Computed values

Sr4N2HBr (R-3m) by r²SCAN => electron effective mass 0.79 electron masses
GaAuSTe (R3m) by rev-vdW-DF2 => formation energy -0.12 eV per atom
Fe2S3N (Cc) by PET-OMat-S (machine-learned potential) => volume 11.9 Å³ per atom
CuTlSe (P63/mmc) by HSE (remark: doubtful: it includes the strain energy of another functional's geometry) => formation energy -0.36 eV per atom; vs measured: CuTlSe (P4/nmm): formation enthalpy = -81.37 kJ/mol, or -0.2811 eV/atom (298 K, EMF)
YNa2KCl6 (R3), -3% (0001) biaxial strain by HSE => calculated band gap 6.85 eV
C32H22Br2O2 (P-1), external pressure of 2 GPa by HSE06+D3(BJ) => lowest optical phonon at the zone centre (negative if imaginary) 37.72 cm⁻¹
RbCsBr2F4 (R-3m) by DD-r²SCANH => calculated smallest direct gap 7.497 eV
Pb7STe6 (C2/m), -0.5% (001) biaxial strain by GGA-PBEsol (remark: doubtful) => electron effective mass 0.12 electron masses